Simulation summary

crystal & symmetry & case & method & remark & result \\
\hline
atomic Al adsorbed on Al/Ir-terminated IrAl(110) precovered with 9.8 Al per nm² & - & 1.02 nm² cell & r2SCAN+rVV10//rev-vdW-DF2 & the same calculation in rev-vdW-DF2 missed its lab check on clean surfaces; the search may have missed a lower arrangement of the layer & formation energy relative to the Al bulk phase -0.17 eV; adsorption energy penalty vs. the clean surface (positive = weaker binding) 0.74 eV \\
CHCHCHC* → CCHCHC* + H* on Al/Ru-terminated RuAl(110) & - & - & rev-vdW-DF2 & - & C-H bond length in the transition state (breaking bond) 1.54 angstrom; imaginary frequency of the transition state (magnitude, rigid slab) 765 cm⁻¹; q$_{ads}$(TS), net Bader charge -1.51 e; zero-point energy correction to the forward activation energy -0.12 eV \\
elemental silicon-I & - & complex formed by Sb on a lattice site and Sb on a lattice site (Sb$_{\mathrm{Si}}$–Sb$_{\mathrm{Si}}$), total magnetization (μB): 0 for q = +2, 1 for q = +1 & HISS & the pair isn't bound at some charges; depends on the cell's size & configuration coordinate displacement ΔQ for the +2/+1 transition 0.40 amu^½ Å; largest atomic displacement between the +2 and +1 charge states 0.02 angstrom \\
zinc-blende SiGe & F-43m & interstitial Co, an ordered alloy, charge 0, spin 3/2, about Td symmetry, nucleus: Co with 4 Si at 2.44 to 2.45 Å and 6 Ge at 2.80 to 2.81 Å, part of the defect and with the most spin & HSE06 & transition-metal guests' couplings missed their lab check; the orbital term is left out, and may be large & isotropic hyperfine coupling constant of ⁵⁹Co 281 MHz; b(⁵⁹Co) (defined by A$_∥$ = a + 2b) 0.00 MHz \\
gaseous ReO3(NH2) & - & name: amidotrioxorhenium & binary-encounter-Bethe (BEB) theory on G0W0 levels//ωB97X-D3(BJ) & not checked against measurements & peak value of the total electron ionisation cross-section Q$_{ion}$ 11.6 Å²; electron kinetic energy at the ionisation cross-section peak (E$_{peak}$) 91 eV \\
a-GeSe & - & reaction Ge-Ge + H2O → Ge-OH + H-Ge of one molecule with one Ge-Ge bond, bond length 2.59 Å, site chosen for a low transition state and low product, attacked atom Ge (2 Se, 1 Ge), leaving atom Ge (3 Se, 1 Ge, at 107°, 116° and 122° to the bond) & r2SCAN+rVV10 & a learned potential made the glass & calculated E$_g$(Γ) before the molecule arrives 0.94 eV; calculated HOMO–LUMO gap of the reactant-complex cell at Γ 0.92 eV; calculated E$_g$(Γ) of the product cell 0.94 eV \\
α-cristobalite SiO2(101) with 4.9 single silanols per nm² & - & reaction O-SiCl3* + H2O + pyridine → O-SiCl2(OH)* + pyridine·HCl (co-reactant's ligand exchange; following O-H* + SiCl4 → O-SiCl3* + HCl; the grafted Si is bonded to one O of the surface), 1.63 nm² cell & HSE06-D3(BJ)//r2SCAN+rVV10 & r2SCAN+rVV10 missed its lab check on barriers; a higher saddle may lie on the way; the saddle covers only a later part of the step; the saddle covers only part of the step & activation barrier for the reverse reaction, starting from the adsorbed products 0.67 eV \\
P on Si's site with added H near the interface of SiO2 on Si(001) & - & 2.7 Å into the Si from interface 1 & HSE06 & one site in one model; shallow levels aren't counted; includes a wider rearrangement of the stack & thermodynamically stable charge state across the entire band gap of Si 0.00 e \\